* aqueous HF/H3O⁺ cleavage of the B-N bond of the B(NH2)2-NHB(NH2)2 cluster, a model of boron nitride, 3 further explicit waters, etchant at 1 mol/L, its parts already together, associative path: PBE0-D3(BJ)/SMD//B3LYP-D4 (remark: this method missed its lab check; the change with temperature is unreliable; probably overstates the barrier, as another protonated group would leave first) log10 of the Eyring rate constant per bond (s⁻¹) at 80 °C and 1 M preassociated etchant 1.2
* HF/HCl-induced Si–O scission in Si(OSiH3)(OH)F-OSiH3 (a cluster mimicking SiO2) in aqueous medium, 3 further explicit waters, etchant at 1 mol/L, its parts already together, associative path: LC-ωPBE-D3(BJ)/SMD//B3LYP-D4 (remark: this method missed its lab check; the change with temperature is unreliable) log10 of the Eyring rate constant per bond (s⁻¹) at 80 °C and 1 M preassociated etchant 2.9
* aqueous reaction of HF2⁻ and NH4⁺ with Si(NHSiH3)2(NH2)-NHSiH3 (a model cluster for Si3N4) that breaks the Si–N bond, 3 further explicit waters, etchant at 1 mol/L, its parts already together, associative path: r2SCAN-D4/SMD//B3LYP-D4 (remark: this method missed its lab check; the change with temperature is unreliable; probably overstates the barrier, as another protonated group would leave first; ωB97M-V's Si-N barriers are far below those from measured etch rates) log10 of the Eyring rate constant per bond (s⁻¹) at 80 °C and 1 M preassociated etchant 6.2
* aqueous cleavage of the Si-O bond of Si(OH)2-O in the ring Si(OH)2O(SiH2O) (a cluster model of strained SiO2) by two HF, 3 further explicit waters, etchant at 1 mol/L, its parts already together, associative path: r2SCAN-D4/SMD//B3LYP-D4 (remark: this method missed its lab check; the change with temperature is unreliable) log10 of the Eyring rate constant per bond (s⁻¹) at 80 °C and 1 M preassociated etchant 7.6
* the aqueous cleavage of the Si-N bond of Si(NHSiH3)2(NH2)-NH2 (a cluster model of silicon nitride) by HF with H3O⁺, 3 further explicit waters, etchant at 1 mol/L, its parts already together, associative path: ωB97M-V/SMD//B3LYP-D4 (remark: this method missed its lab check; rough, as its top isn't a saddle; ωB97M-V's Si-N barriers are far below those from measured etch rates) log10 of the Eyring rate constant per bond (s⁻¹) at 25 °C and 1 M preassociated etchant 6.8
* the aqueous cleavage of the Si-O bond of Si(OH)2F-OH by OH⁻, 3 further explicit waters, etchant at 1 mol/L, associative path: PBE0-D3(BJ)/SMD//B3LYP-D4 (remark: this method missed its lab check; the change with temperature is unreliable) base-10 logarithm of the per-bond Eyring rate in s⁻¹ at 80 °C and an etchant concentration of 1 mol L⁻¹ 4.9
* breaking of the In–As bond in the InAs model compound In(OH)2(H2O)-AsH2 by ethanoic acid under aqueous conditions, 3 further explicit waters, etchant at 1 mol/L, a path on which the metal first binds the new group: ωB97M-V/SMD//B3LYP-D4 (remark: this method missed its lab check; the metal has fewer neighbors than in many solids, so may react far more easily than its film; the metal may hold too few waters; ωB97M-V's barriers on metals are below measured ones) base-10 logarithm of the per-bond Eyring rate in s⁻¹ at 25 °C and an etchant concentration of 1 mol L⁻¹ -5.5
* H2O2-mediated Ge–O bond scission in the GeO2 model cluster Ge(OGeH3)2(OH)-OGeH3 in water without cleavage of the etchant's O–O bond, 3 further explicit waters, etchant at 1 mol/L, associative path: LC-ωPBE-D3(BJ)/SMD//B3LYP-D4 (remark: this method missed its lab check; the change with temperature is unreliable) base-10 logarithm of the per-bond Eyring rate in s⁻¹ at 80 °C and an etchant concentration of 1 mol L⁻¹ 0.2
* wet-etch step in which HF in water breaks the In-P bond of the InP cluster model In(OH)2(H2O)-PH2, 1 further explicit water, etchant at 1 mol/L, a path on which the metal first binds the new group: r2SCAN-D4/SMD//B3LYP-D4 (remark: this method missed its lab check; the change with temperature is unreliable; the metal has fewer neighbors than in many solids, so may react far more easily than its film; the metal may hold too few waters; ωB97M-V's barriers on metals are below measured ones) base-10 logarithm of the per-bond Eyring rate in s⁻¹ at 80 °C and an etchant concentration of 1 mol L⁻¹ 0.1
* the aqueous oxidation of the Si-Si bond of SiH2(OH)-SiH3 (a cluster model of silicon) by H2O2 with HCl, 3 further explicit waters, etchant at 1 mol/L, its parts already together, multistep oxidation: LC-ωPBE-D3(BJ)/SMD//B3LYP-D4 (remark: this method missed its lab check; the change with temperature is unreliable) log10 of the Eyring rate constant per bond (s⁻¹) at 80 °C and 1 M preassociated etchant -5.1
* peroxyacetic acid oxidation of the Si-Si bond in SiF3-Si(SiH3)2GeH3, a cluster model of SiGe, in water, 3 further explicit waters, etchant at 1 mol/L, multistep oxidation: PBE0-D3(BJ)/SMD//B3LYP-D4 (remark: this method missed its lab check; the change with temperature is unreliable) base-10 logarithm of the per-bond Eyring rate in s⁻¹ at 80 °C and an etchant concentration of 1 mol L⁻¹ 6.0
* Si-N bond scission by aqueous HF in SiF3-N(SiH3)2 (a model cluster for Si3N4), no further explicit waters, etchant at 1 mol/L, associative path: PBE0-D3(BJ)/SMD//B3LYP-D4 (remark: this method missed its lab check; the change with temperature is unreliable; ωB97M-V's Si-N barriers are far below those from measured etch rates) base-10 logarithm of the per-bond Eyring rate in s⁻¹ at 80 °C and an etchant concentration of 1 mol L⁻¹ -1.9